a-InGaZnO4 cooled at a rate of 3 × 10¹² K/s, Zn atom (bonded to 4 O; 3.95 Å from the defect) at an O vacancy (charge 0; the missing O was bonded to 2 Ga and 1 Zn; nearest metals Zn at 1.4 Å, Ga at 1.6 Å, Ga at 2.6 Å, Ga at 3.2 Å and Zn at 3.5 Å) by DFT (r2SCAN) (remark: such values missed their lab check; a learned potential made the glass) → quadrupole coupling C_Q of ⁶⁷Zn 37.9 MHz, field-gradient asymmetry η 0.15